{"formula": "Ca2TiO4", "sg": "I4/mmm", "xc": "GW (G0W0@r²SCAN)", "computed E_gap [eV]": 4.03}
{"formula": "K2Cu3CdF12", "sg": "R-3m, rhombohedral", "xc": "HSE06", "computed E_gap [eV]": 0.00}
{"formula": "LaY3Te6", "sg": "P21/m, monoclinic", "xc": "r²SCAN+rVV10", "computed E_gap [eV]": 0.55}
{"formula": "Ce4Tm11S22", "sg": "C2/m, monoclinic", "xc": "HSE06", "remark": "4f levels left out", "computed E_gap [eV]": 0.00}
{"formula": "AgMgPt2O6", "sg": "Cmmm, orthorhombic", "xc": "HSE06", "computed E_gap [eV]": 1.69}
{"formula": "LiPaTiO5", "sg": "C2/c, monoclinic", "xc": "HSE06", "computed E_gap [eV]": 5.08}
{"formula": "KCu2F8", "sg": "I422, tetragonal", "xc": "HSE06", "computed E_gap [eV]": 0.00}
{"formula": "CsTlCl3", "sg": "I4/m, tetragonal", "xc": "r²SCAN+rVV10", "computed E_gap [eV]": 1.33, "experiment": "CsTlCl3 (double perovskite): band gap 2.5 eV (indirect)"}
{"formula": "Cr5CoRh6", "sg": "Immm", "xc": "r2SCAN", "computed E_gap [eV]": 0.00}
{"formula": "La2Co3Sn5", "sg": "Ibam, orthorhombic", "xc": "r2SCAN", "computed E_gap [eV]": 0.00}
{"formula": "K3NpTi2Te6", "sg": "C2/m", "xc": "HSE06", "computed E_gap [eV]": 0.86}
{"formula": "AlSiO3(OH)", "sg": "P21/c, monoclinic", "xc": "HSE06", "computed E_gap [eV]": 8.02}
{"formula": "La2NpZrN4", "sg": "P2/m", "xc": "r2SCAN", "computed E_gap [eV]": 0.00}
{"formula": "YMgNi", "sg": "C2/m, monoclinic", "xc": "r2SCAN", "computed E_gap [eV]": 0.00}
{"formula": "La3Ir2", "sg": "P-3m1, trigonal", "xc": "r2SCAN", "computed E_gap [eV]": 0.00}
{"formula": "Tl3NbSe4", "sg": "I-43m", "xc": "GW (G0W0@r²SCAN)", "computed E_gap [eV]": 2.91}